Calculated properties

* a-InGaZnO4 (6.9 OH/nm²), In atom (bonded to 3 Cl, and to 2 O of the surface) of intact adsorbed InCl3, at a coverage of 0.86/nm²: PBEsol ΔSCF on r2SCAN+rVV10 geometries (remark: its lab check passed, but had no case like this; one small patch, and a learned potential made the glass; the surface is metastable, as it has a lower form; partly dissociated, with a bond stretched by over 18%; its calibration, in a metal, may not carry over; a bond of the surface opens) core-level In 3d5/2 binding energy (from the vacuum level of the adsorbate-free surface, calibrated to one measured line) 450.12 eV